Computed values

Crystal & Symmetry & System & Theory & Remark & Substitution energy [eV] \\
\hline
In$_2$AlNP$_2$ & P1 & C$_{N}$ center (next to 4 In), 1 in 4 & OFR2 & doubtful: it includes the strain energy of another functional's geometry & 2.1 \\